Simulation summary

Al<sub>5</sub>GaS<sub>3</sub>Se<sub>3</sub>, nanosheet by r²SCAN => calculated band gap 2.37 eV
Mg<sub>2</sub>O<sub>10</sub>Sn<sub>3</sub>Ti in Cm, monoclinic by rigid-ion Morse (force field) => bulk modulus 153 GPa